According to HSE06, a chlorine substitutional on oxygen (site 2 of 3) in La2WO6 in P21/c (doped with 8.33% chlorine) has a computed widest DOS gap near the Fermi level EF of 3.167 eV, a computed occupied-unoccupied gap of 1.647 eV and a cell spin magnetic moment of 1 μB. According to r²SCAN, a magnesium substitutional on titanium in Ti2MoCu in P4/mmm (1 in every 16 substituted) has a N(E) within ~0.4 eV of EF of 0.908 states/eV per atom. At the BEEF-vdW level, the (11-20) surface of CoNi2Cu in R-3m (6.2 Å film) shows a N(E) within ~0.2 eV of EF of 1.081 states/eV per atom, a spin polarization ratio near the Fermi energy of -68.35 % and a max. atomic spin moment ms of 1.907 μB. According to r²SCAN, a (110)-cut slab of Ti3V (~11 Å thick, outermost Ti replaced by Ta) has a N(E) within ~0.2 eV of EF of 1.549 states/eV per atom. According to r²SCAN, distrontium silicate (Sr2SiO4) in Fddd has a V/N of 15.2 Å^3/atom. At the HSE06 level, the (110) face of Mg3Y4Ru2 in P2/m (6.8-Å-thick slab) (remark: doubtful: it includes the strain energy of another functional's geometry) shows a γ_surf of 1.08 J m-2. According to HISS, Mg2AuAg in Fm-3m has a N(E) within ~0.2 eV of EF of 0.231 states/eV per atom and a mean Fermi velocity ⟨vF⟩ of 14.89 10⁵ m/s. According to r2SCAN+D3(BJ)-ATM, a neutral Ge vacancy in Ca2AlGeP in P21/m (30-atom cell, from the pure elements) has an E_f of 2.66 eV. At the r²SCAN level, Ti3VN4 in Cmmm shows a N(E) within ~0.4 eV of EF of 0.485 states/eV per atom. At the HSE06 level, a neutral O vacancy (4-fold site) in CaPdO3 in Cmcm (30-atom cell) shows a computed widest DOS gap near the Fermi level EF of 0.867 eV and a computed occupied-unoccupied gap of 0.867 eV. According to WC, the (100) face of BPSe4 in I-4 (5.6-Å-thick slab) has an electron affinity χ of 4.14 eV. According to LDA, the (010) face of CsS3 in P-1 (9.1-Å-thick slab) (remark: doubtful: it includes the strain energy of another functional's geometry) has a γ_surf of 0.15 J m-2.